Calculated properties

Formula & Case & Theory & Remark & Result \\
\hline
formation of OH* and adsorbed atomic carbon from COH* on ruthenium (0001) precovered with O at an areal density of 9.8 at./nm² & 1.02 nm² surface supercell & rev-vdW-DF2 & not checked against measurements & surface reaction energy ΔE, each adsorbate in its own cell 1.08 eV \\
reaction Mo(N(CH3)2)4* → Mo(CH3NCH2)(N(CH3)2)3* + H* on Mo(321) & - & rev-vdW-DF2 & this method puts whole depositions too far uphill & surface reaction energy ΔE, each adsorbate in its own cell -0.79 eV \\
amorphous SiO$_{2}$ surface bearing 4.1 OH groups per nm² & reaction O-H* + HfCl4 → O-HfCl3* + HCl at a full inhibitor layer of butyltrihydroxysilane (bound by Si(nBu)(OH)3 + H* → SiC4H11O2* + H2O; 2.8 per nm²), less one molecule per cell,, 1.45 nm² surface unit cell & rev-vdW-DF2//r2SCAN+rVV10 & not checked against measurements; one patch of a glass that a learned potential made; the slab has a lower form & energy of the adsorbed products relative to the separated reactants -1.27 eV; ΔE$_{r}$ for non-interacting reactants going to non-interacting products -0.89 eV \\
Si(001) 2×1 surface without co-adsorbates & reaction CH2* → CH* + H* (decomposition of an adsorbed fragment; the group's H moves to a surface Si atom that is bonded to its site) bridging neighbouring atoms of two dimers in one row (Si and Si), surface cell area 2.36 nm² & r2SCAN+rVV10 & not checked against measurements; a state with two lone dangling bonds may have a lower, spin-polarized form & ΔE$_{rxn}$ 0.85 eV \\